{"compound": "Pm-3m PrMg(110) on Fm-3m CdO(100)", "method": "r2SCAN+rVV10 with HSE06 band edges", "remark": "this method failed a lab check: a barrier's change between two metals on one substrate; 4f levels left out", "Schottky barrier height for electrons [eV]": -1.30, "Schottky barrier height for holes [eV]": 2.18}